Calculated properties

We ran hybrid DFT (HSE06) on Vac_Mg in orthorhombic CdMg2S2Se [Cmc21] and found that its (-/2-) double acceptor level above the valence band is 1.55 eV and its (-/2-) double acceptor level below the conduction band is 1.89 eV.
When In_i in monoclinic Ba3In2P4 [C2/c] is calculated with r2SCAN+rVV10 with HSE06 band edges (remark: further charges may be stable), the E_ZPL (electron capture, initial charge +3) is 1.15 eV, the lattice relaxation energy for electron capture by the +3 charge state is 0.29 eV, the mean phonon energy ħω for electron capture at q = +3 is 24 meV, the lower bound on the Huang–Rhys factor S for electron capture in charge state +3 is 12.2, the classical barrier for nonradiative electron capture in the +3 charge state is 0.64 eV and the luminescence peak if a centre of charge +3 captures an electron radiatively is 0.86 eV.
When a (102)-oriented surface of tetragonal BaLa2MnS5 [I4/mcm] (terminated by La over S) is calculated with DFT (r2SCAN), the Δz of surface La (positive away from the slab center) is -0.34 Å.
When a (311)-oriented surface of monoclinic HgNd2O4 [C2/m] (terminated by NdO over O, from the bulk band edges) is calculated with hybrid DFT (HSE06) (remark: 4f levels left out), the ionization potential is 5.76 eV.